transition-state theory on rev-vdW-DF2//r2SCAN+rVV10 run on bare (111) face of copper, reaction [C5H7O2]* + Ru(tmm)(CO)3 → [C5H7O2]Ru(tmm)(CO)2* + CO (Ru(tmm)(CO)3 = tricarbonyl(trimethylenemethane)ruthenium) at a full inhibitor layer of acetylacetone (enol) (bound by Hacac → C5H7O2* + ½ H2; 2.7 per nm²), 1.48 nm² surface unit cell, gas-phase pressure of 10 Pa (remark: not checked against measurements; from a constrained structure, not a true saddle; the final products' energy is unknown; with estimated vibrations) finished: log10 of the net rate per site in s⁻¹ at 150 °C, ignoring competing reactions = -22.1, log10 of the net rate per site in s⁻¹ at 250 °C, ignoring competing reactions = -18.1, log10 of the net rate per site in s⁻¹ at 350 °C, ignoring competing reactions = -15.3
transition-state theory on r2SCAN+rVV10 run on amorphous HfO2 film surface with an areal OH density of 6.7/nm², reaction O-H* + Hf(MeCp)2Me2 → O-Hf(MeCp)Me2* + MeCpH (Hf(MeCp)2Me2 = dimethylbis(methylcyclopentadienyl)hafnium) at a full inhibitor layer of acetylacetone (enol) (bound by Hacac + OH* → C5H7O2* + H2O; 3.3 per nm²), less one molecule per cell,, 1.19 nm² surface unit cell, gas-phase pressure of 10 Pa (remark: not checked against measurements; from a constrained structure, not a true saddle; one patch of a glass that a learned potential made; the final products' energy is unknown; with estimated vibrations) finished: log10 of the net rate per site in s⁻¹ at 150 °C, ignoring competing reactions = -40.7, log10 of the net rate per site in s⁻¹ at 250 °C, ignoring competing reactions = -33.4, log10 of the net rate per site in s⁻¹ at 350 °C, ignoring competing reactions = -28.5
transition-state theory on rev-vdW-DF2//r2SCAN+rVV10 run on bare (110) face of tungsten, reaction MoCp2H2 → MoH(C5H5)2* + H* (MoCp2H2 = bis(cyclopentadienyl)dihydridomolybdenum) at a full inhibitor layer of butanethiol (bound by BuSH → C4H9S* + ½ H2; 6.1 per nm²), less one molecule per cell,, 1.48 nm² surface unit cell, gas-phase pressure of 10 Pa (remark: not checked against measurements; assumes that the H is carried off; from a constrained structure, not a true saddle; other bonds change too; the inhibitors move aside, over an unknown barrier; the reference layer relaxed to a lower form; the top may be a constrained point on the way into the layer; with estimated vibrations) finished: log10 of the net rate per site in s⁻¹ at 150 °C, ignoring competing reactions = -21.1, log10 of the net rate per site in s⁻¹ at 250 °C, ignoring competing reactions = -17.3, log10 of the net rate per site in s⁻¹ at 350 °C, ignoring competing reactions = -14.7
transition-state theory on r2SCAN+rVV10 run on dried non-crystalline SiO2 featuring exposed, strained Si sites and free OH groups at an areal density of 1.4 nm⁻², reaction HfCl4 → HfCl3* + Cl* (opening one of the surface's Si-O bonds), 1.45 nm² surface unit cell, gas-phase pressure of 10 Pa (remark: this method missed its lab check on sticking probabilities; a higher saddle may lie on the way; one patch of a glass that a learned potential made; the slab has a lower form) finished: log10 of the net rate per site in s⁻¹ at 150 °C, ignoring competing reactions = 4.2, log10 of the net rate per site in s⁻¹ at 250 °C, ignoring competing reactions = 4.1, log10 of the net rate per site in s⁻¹ at 350 °C, ignoring competing reactions = 4.1, log10 of the net rate per site in s⁻¹ at 450 °C, ignoring competing reactions = 4.0
transition-state theory on rev-vdW-DF2//r2SCAN+rVV10 run on bare (10-10) face of ruthenium, reaction Ru(EtCp)2 → C14H17Ru* + H* (by C-H scission; Ru(EtCp)2 = bis(ethylcyclopentadienyl)ruthenium) at a full inhibitor layer of (dimethylamino)trimethylsilane (bound by SiMe3(NMe2) → SiC5H14N* + ½ H2; 2.2 per nm²), 0.92 nm² surface unit cell, gas-phase pressure of 10 Pa (remark: not checked against measurements; assumes that the H is carried off; its electronic state is in doubt; r2SCAN+rVV10's magnetism here may be an artefact; with estimated vibrations) finished: log10 of the net rate per site in s⁻¹ at 150 °C, ignoring competing reactions = 3.2, log10 of the net rate per site in s⁻¹ at 250 °C, ignoring competing reactions = 2.5, log10 of the net rate per site in s⁻¹ at 350 °C, ignoring competing reactions = 2.0
transition-state theory on rev-vdW-DF2//r2SCAN+rVV10 run on clean TiN(100) surface, reaction Ru(tmm)(CO)3 → Ru(tmm)(CO)2* + CO* (Ru(tmm)(CO)3 = tricarbonyl(trimethylenemethane)ruthenium) at a full inhibitor layer of butylsilane (bound by SiH3(nBu) → SiC4H11* + ½ H2; 5.6 per nm²), less one molecule per cell,, 1.78 nm² surface unit cell, gas-phase pressure of 10 Pa (remark: not checked against measurements; a by-product's leaving isn't counted; an unconfirmed saddle; the product can fall back, so it assumes a further step that takes 1 s; with estimated vibrations) finished: log10 of the net rate per site in s⁻¹ at 150 °C, ignoring competing reactions = -29.2, log10 of the net rate per site in s⁻¹ at 250 °C, ignoring competing reactions = -26.2, log10 of the net rate per site in s⁻¹ at 350 °C, ignoring competing reactions = -24.2
transition-state theory on ωB97M-V//r2SCAN+rVV10 run on amorphous Al2O3 film surface with an areal OH density of 7.2/nm², reaction O-[C3H9Si]* + InCp → O-In* + [C3H9Si]C5H5 (InCp = (cyclopentadienyl)indium) at a full inhibitor layer of (dimethylamino)trimethylsilane (bound by SiMe3(NMe2) + H* → SiC3H9* + C2H7N; 2.7 per nm²), less one molecule per cell,, 1.11 nm² surface unit cell, gas-phase pressure of 10 Pa (remark: not checked against measurements; one patch of a glass that a learned potential made; the slab has a lower form; with estimated vibrations) finished: log10 of the net rate per site in s⁻¹ at 150 °C, ignoring competing reactions = -18.4, log10 of the net rate per site in s⁻¹ at 250 °C, ignoring competing reactions = -14.8, log10 of the net rate per site in s⁻¹ at 350 °C, ignoring competing reactions = -12.4